Calculated properties

[rev-vdW-DF2] solid C4H14B2Cl6N2Si2 (SMILES C[Si](C)(Cl)[NH+]1[B-](Cl)(Cl)[NH+]([Si](C)(C)Cl)[B-]1(Cl)Cl), molecular crystal, space group Pbca, Z = 4: density = 1.576 g cm⁻³, shortest unit-cell edge = 8.783 Å, intermediate unit cell dimension = 13.290 Å, longest lattice parameter = 13.747 Å, wavenumber of the lowest-lying optical phonon at the Brillouin zone center = 13 cm⁻¹
[DFT-PBEsol] cubic Rh (rhodium metal) (Fm-3m), randomly placed Ge atoms on Rh sites, 12.0 for every 100 atomic sites of the perfect crystal: density = 12.2 g cm⁻³, volume change relative to the perfect crystal with the same number of lattice sites (uncertainty at least 0.5 percentage points) = 0.8 %